- LaAuS2 [C2/m], Pr substituting for La, 1 in 9: DFT-r2SCAN (remark: 4f levels left out) calculated widest gap near the Fermi level 1.832 eV, calculated gap between filled and empty levels 1.832 eV
- M-carbon (C) [C2/m, No. 12], neutral interstitial lithium (Li_i), 32-atom simulation cell: PBEsol0 (remark: doubtful) calculated widest gap near the Fermi level 1.893 eV; vs experiment: C (diamond, Fd-3m): band gap = 5.45 eV (undoped)
- orthorhombic Cd2SnO4, ruthenium at the tin position (RuSn), substitution level 1/4: DD-r²SCANH (remark: doubtful) calculated widest gap near the Fermi level 2.130 eV
- MgCd3SSe3 [Cm, No. 8], gallium at the magnesium position (GaMg), substitution level 1/4: DFT-HSE06 calculated widest gap near the Fermi level 1.506 eV, calculated gap between filled and empty levels 0.000 eV